DFT results

Calculations on GeSi5 (I-4m2, #119) with PET-OMat-S (machine-learned potential) yield a min. optical phonon freq. at Γ (imag. as negative) of 118.8 1/cm.
With LAK, we obtain for Fe2PtNi (Pmmm, #47) (+1.6% biaxial strain in the (010) plane) an average DOS within approximately ±0.2 eV of the Fermi level of 0.582 states/eV per atom, a mean Fermi speed of 4.459 10⁵ m/s, an electron spin polarization in an energy window around EF of -60.77 % and a largest local magnetic moment (spin contribution) of 3.146 Bohr magnetons.